Q: What does r²SCAN give for Ag5Sb4O12 in R3m?
A: The net spin moment is 0.0 μB per atom.

Q: What does r²SCAN+rVV10 give for K₃Zn₄InF₁₂ in #229?
A: The net spin moment is 0.0 μB per atom.

Task: estimate the r²SCAN result for the (041) surface of Pr2PdSn6 in Cmmm.
Answer: specific surface energy 0.8 J m⁻²

Q: What does HSE give for Gd₇AlNbV₇O₃₂ in #8?
A: The ρ is 5.40 g/cm3 and the signed distance to the hull of all other phases (positive above) is 70 meV atom⁻¹.